Calculated properties

According to ωB97M-V//ωB97X-D3(BJ), gaseous SbCl2(OSiMe3) (name: dichloro(trimethylsiloxo)antimony) has a C 2p share of the orbital emptied by vertical ionization of 48 %, a O 2p share of the orbital emptied by vertical ionization of 24 %, a Si 3p share of the orbital emptied by vertical ionization of 7 %, a Cl 3p share of the orbital emptied by vertical ionization of 6 %, a H 1s share of the orbital emptied by vertical ionization of 5 % and a root-mean-square radius of the orbital emptied by vertical ionization of 2.2 Å.